r2SCAN+rVV10 predicts that C₁₂H₁₀I₃N₂Sb (P-1) has an average Bader volume of N of 14.4 Å³, an average Bader volume of H of 6.3 Å³, an average Bader volume of C of 11.0 Å³, an average Bader volume of Sb of 22.3 Å³ and an average Bader volume of I of 50.1 Å³.
r2SCAN+rVV10 gives ordered RuBr₀.₅Cl₂.₅ (Pmmn) an average Bader volume of Ru of 13.0 Å³, an average Bader volume of Br of 29.3 Å³ and an average Bader volume of Cl of 25.7 Å³.
r2SCAN+rVV10 predicts that Pa₂O₃Br₄ (C2/m) has an average Bader volume of Pa of 17.2 Å³, an average Bader volume of O of 14.6 Å³ and an average Bader volume of Br of 31.8 Å³.
r2SCAN gives Li3TeS3Br (R3m) an average Bader volume of Li of 3.9 Å³, an average Bader volume of Te of 29.1 Å³, an average Bader volume of S of 36.8 Å³ and an average Bader volume of Br of 39.5 Å³.
r2SCAN+rVV10 gives C12H8Br2GeN2 (C2/c) an average Bader volume of N of 12.3 Å³, an average Bader volume of H of 5.8 Å³, an average Bader volume of Ge of 19.2 Å³, an average Bader volume of C of 10.2 Å³ and an average Bader volume of Br of 39.5 Å³.
r2SCAN gives YSc₂In₃ (P4/mmm) an average Bader volume of Y of 18.6 Å³, an average Bader volume of Sc of 13.6 Å³ and an average Bader volume of In of 32.0 Å³.
r2SCAN predicts that GaTa(PO₄)₂(SO₄) (Cc) has an average Bader volume of Ga of 6.5 Å³, an average Bader volume of Ta of 9.0 Å³, an average Bader volume of P of 2.8 Å³, an average Bader volume of S of 3.4 Å³ and an average Bader volume of O of 15.9 Å³.
r2SCAN+rVV10 predicts that FrNa₂TaSe₄ (I-42m) has an average Bader volume of Fr of 42.6 Å³, an average Bader volume of Na of 11.4 Å³, an average Bader volume of Ta of 16.2 Å³ and an average Bader volume of Se of 45.1 Å³.
r2SCAN predicts that SrPdGa (P-6m2) has an average Bader volume of Sr of 20.1 Å³, an average Bader volume of Pd of 29.7 Å³ and an average Bader volume of Ga of 24.0 Å³.
r2SCAN predicts that ScTi₃Ga₃ (P6₃/m) has an average Bader volume of Sc of 11.6 Å³, an average Bader volume of Ti of 14.0 Å³ and an average Bader volume of Ga of 21.3 Å³.
r2SCAN gives LaGdNi4In2 (Pmm2) an average Bader volume of La of 21.8 Å³, an average Bader volume of Gd of 18.4 Å³, an average Bader volume of Ni of 14.3 Å³ and an average Bader volume of In of 25.6 Å³.
r2SCAN predicts that NdAuPb (P6₃/mmc) has an average Bader volume of Nd of 21.8 Å³, an average Bader volume of Au of 27.9 Å³ and an average Bader volume of Pb of 29.4 Å³.